Computed values

According to r2SCAN+U and HSE06, Ca2NiTeO6 (P21/c, no. 14) has a strongest infrared line of 423 cm-1, a strongest infrared line's intensity of 1050 km/mol, a total infrared intensity of 6642 km/mol and a highest polar longitudinal frequency of 744 cm-1.
According to DFT (r2SCAN), CaTi2O2(PO4)2 (Fdd2, no. 43) has a strongest infrared line of 650 cm-1, a strongest infrared line's intensity of 3150 km/mol, a total infrared intensity of 19199 km/mol and a highest polar longitudinal frequency of 1143 cm-1.
At the r2SCAN+rVV10 and r2SCAN level, Sr12Bi4PN3 (Im-3m, no. 229) shows a strongest infrared line of 200 cm-1, a strongest infrared line's intensity of 9022 km/mol, a total infrared intensity of 17507 km/mol and a highest polar longitudinal frequency of 430 cm-1.
At the DFT (r2SCAN) level, Sr2Zn2As3 (C2/m, no. 12) shows a strongest infrared line of 170 cm-1, a strongest infrared line's intensity of 389 km/mol, a total infrared intensity of 1712 km/mol and a highest polar longitudinal frequency of 222 cm-1.
According to r2SCAN and HSE06, La5Ta2O12 (C2/m, no. 12) has a strongest infrared line of 272 cm-1, a strongest infrared line's intensity of 2527 km/mol, a total infrared intensity of 19060 km/mol and a highest polar longitudinal frequency of 696 cm-1.
At the DFT (r2SCAN) level, Cs2PtF6 (caesium hexafluoroplatinate(IV)) (P-3m1, no. 164) shows a strongest infrared line of 553 cm-1, a strongest infrared line's intensity of 734 km/mol, a total infrared intensity of 1290 km/mol and a highest polar longitudinal frequency of 593 cm-1.
At the DFT (r2SCAN) level, Sr3Ge2O7 (I4/mmm, no. 139) shows a strongest infrared line of 272 cm-1, a strongest infrared line's intensity of 4127 km/mol, a total infrared intensity of 9625 km/mol and a highest polar longitudinal frequency of 715 cm-1.
At the r2SCAN+U and HSE06 level, NiP4O11 (nickel ultraphosphate) (P21/c, no. 14) shows a strongest infrared line of 951 cm-1, a strongest infrared line's intensity of 1301 km/mol, a total infrared intensity of 11484 km/mol and a highest polar longitudinal frequency of 1407 cm-1.